We ran r2SCAN on SrRhP [P2₁3] and found that its CIELAB lightness is 75, its CIE 1976 a* coordinate is -3, its b* value is 3 and its CIELAB chroma is 4.
We ran r2SCAN on Ca₂YAu₃ [Cmmm] and found that its CIELAB lightness is 75, its CIE 1976 a* coordinate is 21, its b* value is 17 and its CIELAB chroma is 27.
We ran r2SCAN+rVV10 on Y₆Ge₂AsSe₃ [C2/m] and found that its CIELAB lightness is 64, its CIE 1976 a* coordinate is 2, its b* value is 1 and its CIELAB chroma is 2.
We ran r2SCAN on Y2Ru2Ge [C2/c] and found that its CIELAB lightness is 78, its CIE 1976 a* coordinate is 1, its b* value is 0.00 and its CIELAB chroma is 1.
We ran r2SCAN+rVV10 on AgCuScSe₃ [Cmcm] and found that its CIELAB lightness is 60, its CIE 1976 a* coordinate is -2, its b* value is -10 and its CIELAB chroma is 10.
When Sr2Ag2BiSb [P-6m2] is calculated with r2SCAN+rVV10, the CIELAB lightness is 78, the CIE 1976 a* coordinate is -6, the b* value is -2 and the CIELAB chroma is 6.
When PdZnAl₃ [Cmce] is calculated with r2SCAN, the CIELAB lightness is 88, the CIE 1976 a* coordinate is 1, the b* value is -1 and the CIELAB chroma is 1.
When Ti₃InCN [P3̄m1] is calculated with r2SCAN, the CIELAB lightness is 77, the CIE 1976 a* coordinate is 1, the b* value is 1 and the CIELAB chroma is 1.
When MnRhPdZn [F4̄3m] is calculated with r2SCAN, the CIELAB lightness is 79, the CIE 1976 a* coordinate is -1, the b* value is 1 and the CIELAB chroma is 2.
We ran r2SCAN on La₂Pt₃InSi₄ [P4̄m2] and found that its CIELAB lightness is 73, its CIE 1976 a* coordinate is 0.00, its b* value is -2 and its CIELAB chroma is 2.
When Sc5MgPd4 [P4/mmm] is calculated with r2SCAN, the CIELAB lightness is 75, the CIE 1976 a* coordinate is 2, the b* value is 29 and the CIELAB chroma is 29.
When Mg₈Ga₂Ge [C2/m] is calculated with r2SCAN, the CIELAB lightness is 87, the CIE 1976 a* coordinate is 0.00, the b* value is -2 and the CIELAB chroma is 2.
When Ti₆PdAs₂ [P6̄2m] is calculated with r2SCAN, the CIELAB lightness is 79, the CIE 1976 a* coordinate is 2, the b* value is 4 and the CIELAB chroma is 5.
When Hf₂MnRh [Fm3̄m] is calculated with r2SCAN, the CIELAB lightness is 77, the CIE 1976 a* coordinate is 2, the b* value is 1 and the CIELAB chroma is 3.
We ran r2SCAN on Y2Rh5Sb2 [P4/mmm] and found that its CIELAB lightness is 81, its CIE 1976 a* coordinate is 0.00, its b* value is 3 and its CIELAB chroma is 3.
When CoMn₂S₄ [Fd3̄m] is calculated with r2SCAN, the CIELAB lightness is 64, the CIE 1976 a* coordinate is -6, the b* value is -2 and the CIELAB chroma is 6.
We ran r2SCAN+rVV10 on Ga₂TaNb₂S₆ [R32] and found that its CIELAB lightness is 68, its CIE 1976 a* coordinate is 1, its b* value is -2 and its CIELAB chroma is 2.
We ran r2SCAN on LaPt₄Sn [F4̄3m] and found that its CIELAB lightness is 81, its CIE 1976 a* coordinate is -3, its b* value is 1 and its CIELAB chroma is 3.
We ran r2SCAN on Sr₇Ge₃N₂ [Cmmm] and found that its CIELAB lightness is 68, its CIE 1976 a* coordinate is -1, its b* value is 1 and its CIELAB chroma is 2.
When Ti₃TaFe₂ [P4/mmm] is calculated with r2SCAN, the CIELAB lightness is 78, the CIE 1976 a* coordinate is 1, the b* value is 1 and the CIELAB chroma is 1.
We ran r2SCAN on V3MoRu2 [Cmmm] and found that its CIELAB lightness is 83, its CIE 1976 a* coordinate is 0.00, its b* value is -1 and its CIELAB chroma is 1.
We ran r2SCAN on Pt6Cu5Sn [Immm] and found that its CIELAB lightness is 80, its CIE 1976 a* coordinate is 1, its b* value is -1 and its CIELAB chroma is 1.
When Y₄Ir₃ [R3̄m] is calculated with r2SCAN, the CIELAB lightness is 78, the CIE 1976 a* coordinate is 0.00, the b* value is 13 and the CIELAB chroma is 13.
We ran r2SCAN on Mo₂CoRh [Pmmm] and found that its CIELAB lightness is 85, its CIE 1976 a* coordinate is 1, its b* value is 0.00 and its CIELAB chroma is 1.